DFT results

ScAgInSn [Pmmm], (010) surface, ending in AgSn over ScIn; r2SCAN meta-GGA; work function Φ: 4.51 eV
Cu2HgGeTe2S2 [Fmm2], (113) surface, ending in Te over Cu; r2SCAN meta-GGA; work function Φ: 4.84 eV
Ba12V4O19(110) surface [C2/m], terminated by 2 Ba (out of Ba4O), with O beneath; r2SCAN meta-GGA; work function Φ: 2.23 eV
W2As3(001) surface [C2/m], WAs-terminated, with As beneath; r2SCAN meta-GGA; work function Φ: 4.53 eV
YbPd2Ge2(101) surface [I4/mmm], Pd-terminated, with Ge beneath; r2SCAN meta-GGA; work function Φ: 4.78 eV
Sc6Sn2C(111) surface [Fm-3m], Sc3Sn-terminated, with C beneath; r2SCAN meta-GGA; work function Φ: 3.67 eV
Eu2CdAs2(001) surface [Cmc21], Eu-terminated, with Eu and As beneath; r²SCAN+rVV10; work function Φ: 2.64 eV
Co8Zn(100) surface [I4/mmm], Co2Zn-terminated, with 3 Co beneath; r2SCAN meta-GGA; work function Φ: 4.33 eV
ordered Ag2Te0.5S2.5(101) surface [I4/m], Ag-terminated, with S, Ag, S and Te beneath; r2SCAN meta-GGA; work function Φ: 5.23 eV
CaNiZnSi2(101) surface [I-4m2], Ca-terminated, with Ni beneath; r2SCAN meta-GGA; work function Φ: 2.14 eV
Fe2MnAl(101) surface [I4mm], Mn-terminated, with Fe beneath; r2SCAN meta-GGA; work function Φ: 3.66 eV
BaGa4(101) surface [I4/mmm], terminated by a half-occupied layer of Ba, with Ga beneath; r2SCAN meta-GGA; work function Φ: 2.47 eV
FeGa4Al(101) surface [I4/mcm], terminated by a half-occupied layer of Ga2Al, with Ga beneath; r2SCAN meta-GGA; work function Φ: 4.37 eV
Ta2Au(110) surface [P42/mnm], terminated by Au (out of TaAu2), with Ta6Au2 beneath; r2SCAN meta-GGA; work function Φ: 4.68 eV
Sc5AsS4(001) surface [Immm], terminated by a half-occupied layer of ScAs, with ScS beneath; r2SCAN meta-GGA; work function Φ: 3.71 eV
InTe2Se(10-1) surface [P21/m], TeSe-terminated, with Te beneath; r²SCAN+rVV10; work function Φ: 5.44 eV
VWO4(110) surface [Cmmm], terminated by a half-occupied layer of V, with O beneath; r2SCAN meta-GGA; work function Φ: 4.05 eV
Bi5Ir2O12(001) surface [C2/m], BiO2-terminated, with 2 O beneath; r2SCAN meta-GGA; work function Φ: 4.99 eV
YScZnGa(111) surface [F-43m], terminated by a half-occupied layer of Zn, with Y beneath; r2SCAN meta-GGA; work function Φ: 3.53 eV
GdPdZn [P-62m], (11-21) surface, ending in 2 Pd over 2 Gd; r2SCAN meta-GGA; work function Φ: 3.32 eV
Fe2AlB2 MAB phase(001) surface, terminated by a half-occupied layer of Fe, with AlB2 beneath; r2SCAN meta-GGA; work function Φ: 3.98 eV
GdFe4B(0001) surface [P6/mmm], GdFe2-terminated, with 3 Fe beneath; r2SCAN meta-GGA; work function Φ: 3.91 eV
L21 Pd2TiAl(100) surface, terminated by 2 Pd, with TiAl beneath; r2SCAN meta-GGA; work function Φ: 4.61 eV
CaCo2Si2(101) surface [I4/mmm], Si-terminated, with Co beneath; r2SCAN meta-GGA; work function Φ: 4.67 eV